Simulation summary

- gaseous InCl(NMe2)⁻, singlet, anion of: chloro(dimethylamido)indium: ωB97X-D3(BJ) E_ZPE 2.203 eV
- a-InGaZnO4, O atom (bonded to 2 In, 1 Ga and 1 Zn at 1.85 to 2.24 Å), defect-free, quenched sample 6: r2SCAN meta-GGA (remark: such values missed their lab check; a learned potential made the glass) ¹⁷O quadrupole coupling C_Q (eQV_zz/h) 3.76 MHz, asymmetry parameter of the nuclear quadrupole interaction 0.77
- reaction cyclo[C(CH2CH3)CH2CHCHCHCH]* → PhEt* + H* on Ru(10-11), PhEt: ethylbenzene: RPBE//rev-vdW-DF2 ETS − EIS, with the adsorbed reactant as initial state 0.23 eV
- 4H-SiC, substitutional Ga on the Si site, on the hexagonal site of Si, net spin 1 μB at charge 0 and 0 μB at charge -1: HISS + one-dimensional multiphonon theory with HSE06 coupling (remark: the carrier changes its orbital on the way; from an extrapolated curve; near or past the s-wave limit, so it only shows fast capture; such values missed their lab check badly, and real capture can be far faster) hole capture cross-section σp at 300 K via direct multiphonon emission, defect charge q = -1 before capture 4e-12 cm²
- the gas-phase dissociative ionization e⁻ + CF3CH=CF2 → CF3CCF2⁺ (rearranged) + H + 2 e⁻, parent molecule: 1,1,3,3,3-pentafluoropropene: CCSD(T)//ωB97X-D3(BJ) thermochemical threshold at 0 K 12.93 eV
- amorphous In-Ga-Zn oxide (In:Ga:Zn = 2:2:1), In atom (bonded to 5 O at 2.06 to 2.31 Å), defect-free, quenched sample 1: LAK on r2SCAN geometries (remark: such values missed their lab check, which had only other elements; a learned potential made the glass; the sign means little, as η is near 1) C_Q(¹¹⁵In) -91 MHz
- zinc-blende Si0.5Ge0.5, native Ge interstitial, an ordered alloy, net spin 1 μB at charge +1 and 0 μB at charge 0, in a metastable form at charge +1: HSE06 hybrid DFT (remark: one charge is never the lowest (negative U); the same atoms are lower as another defect; one vibration describes it poorly; such values missed their lab check) S (q = +1, from the q = 0 geometry) 29, effective vibrational quantum ħΩ at charge +1 along the generalized coordinate Q between charge states +1 and 0 10 meV, S (q = 0, from the q = +1 geometry) 27, effective vibrational quantum ħΩ at charge 0 along the generalized coordinate Q between charge states +1 and 0 16 meV, FWHM at 0 K of the luminescence from electron capture by a centre of charge +1 0.14 eV
- NiCl2(10-14) with one added NiCl2 unit, added Ni atom (originally bonded to 4 Cl) carrying 2 PMe3, 1.44 nm² cell: r2SCAN+rVV10 (remark: another spin state is close in energy) Bader charge of the Ni atom 0.57 e, Q_Bader(ligands, total) 0.73 e, Ni atom outward displacement 1.13 Å, shortest bond distance from the Ni atom to the surface 2.14 Å, number of bonds still linking the Ni atom to the surface 2
- amorphous In-Zn oxide (In:Zn = 5:1), In atom (bonded to 5 O at 2.06 to 2.16 Å), defect-free, quenched sample 2: HSE06 on r2SCAN geometries (remark: such values missed their lab check, which had only other elements; a learned potential made the glass) C_Q(¹¹⁵In) -63 MHz
- amorphous In-Zn oxide (In:Zn = 1:1), Zn atom (neighbours O at 1.96, 1.97, 1.97 and 1.98 Å; nearest metal In at 2.94 Å; 2.2 Å from the defect) at an O vacancy (charge +2; the missing O was bonded to 2 In and 1 Zn; nearest metals In at 2.1 Å, Zn at 2.2 Å, In at 2.3 Å, Zn at 2.9 Å and In at 2.9 Å): r2SCAN meta-GGA (remark: not checked against measurements; a learned potential made the glass; without the cell's charged background, about 0.2 eV higher per unit of positive charge; with the core hole its sign may differ) initial-state ΔBE(Zn 1s) vs. the Zn mean in the defect-free film 0.33 eV, initial-state contribution to the Zn 1s binding energy shift, referenced to the same atom with no defect present 0.58 eV
- the gas-phase dissociation MoCpH(CO)2⁺ → MoCpH(CO)⁺ + CO: ωB97M-V//ωB97X-D3(BJ) (remark: not checked against measurements; far from the other functionals) dissociation energy at 0 K 1.52 eV
- gaseous HfCl4(PH3)⁻, doublet, anion of: tetrachloro(phosphine)hafnium: ωB97X-D3(BJ) E_ZPE 0.848 eV